Calculations on RbPd2Pb in R-3m, No. 166 with r²SCAN yield a net magnetic moment of 0.00 μB/atom.

Calculations on Li10CuO4(O2)2 in P1, No. 1 with r²SCAN yield a net magnetic moment of 0.00 μB/atom.

Calculations on LuCr2Si2 in I4/mmm, No. 139 with r²SCAN yield a net magnetic moment of 0.00 μB/atom.

With r²SCAN, we obtain for CuMnO3 in Im-3, No. 204 (remark: the magnetic order is undecided) a net magnetic moment of 0.44 μB/atom.